Q: What does DD-PBE0 on HSE06 geometries give for La on Zr's site next to a vacancy of O in HfZrO4 (Pc) (polar orthorhombic phase, Hf and Zr in alternate (001) planes, charge 0, spin 1/2, on the O site with 1 Hf and 2 Zr at a mean 2.11 Å, about C1 symmetry, nucleus: Zr with 6 O at 2.02 to 2.24 Å, 3.58 Å from the atom with the most spin) (remark: the isotropic part lacks core polarization)?
A: The axial hyperfine parameter b of ⁹¹Zr (defined by A∥ = a + 2b) is -11.5 MHz.

Q: What does PBEsol on HSE06 geometries give for an Y–vacancy defect pair (YZr–VO) in baddeleyite (zirconium dioxide) (charge 0, spin 1/2, on the O site with 3 Zr at a mean 2.09 Å, about C1 symmetry, nucleus: Zr with 6 O at 2.05 to 2.27 Å, 3.49 Å from the atom with the most spin) (remark: hardly checked against measurements for such a metal; the orbital term is left out, and may be large; the isotropic part lacks core polarization)?
A: The axial hyperfine parameter b of ⁹¹Zr (defined by A∥ = a + 2b) is -11.8 MHz.